- AgBi2Se3Cl [P21/m]: r2SCAN+rVV10 E(VB) − E(VB−1) 0.00 eV
- KSmPdO₃ [C2/m]: r²SCAN E(VB) − E(VB−1) 0.00 eV
- Sr₃USc₂P₆ [C2/m]: r²SCAN E(VB) − E(VB−1) 0.00 eV
- Ca₂InGaSe₅ [Cmc2₁]: r2SCAN+rVV10 E(VB) − E(VB−1) 0.02 eV
- Sr₃CaN₂I₂ [Cm]: r2SCAN+rVV10 E(VB) − E(VB−1) 0.00 eV
- Ag₃BiSe₃ [R-3]: r2SCAN+rVV10 E(VB) − E(VB−1) 0.07 eV
- NaMg₂InF₈ [Cmmm]: r²SCAN E(VB) − E(VB−1) 0.00 eV
- CsSb4O6Br [P6/mmm]: r2SCAN+rVV10 E(VB) − E(VB−1) 0.11 eV
- Cs2CuSb [Cmcm]: r2SCAN+rVV10 E(VB) − E(VB−1) 0.39 eV
- LaHBrF [R-3m]: r2SCAN+rVV10 E(VB) − E(VB−1) 0.22 eV
- FrSrAs [P4/nmm]: r2SCAN+rVV10 E(VB) − E(VB−1) 0.00 eV
- AgScSnS₃ [Cmcm]: r²SCAN E(VB) − E(VB−1) 0.18 eV
- TFE (C₂F₄) [P2₁/c]: r2SCAN+rVV10 E(VB) − E(VB−1) 0.29 eV
- C15H15NO [P21]: r2SCAN+rVV10 E(VB) − E(VB−1) 0.00 eV
- C₈H₈O₂ [P-1]: r2SCAN+rVV10 E(VB) − E(VB−1) 0.28 eV
- RaSiN2 [Cmce]: r²SCAN E(VB) − E(VB−1) 0.00 eV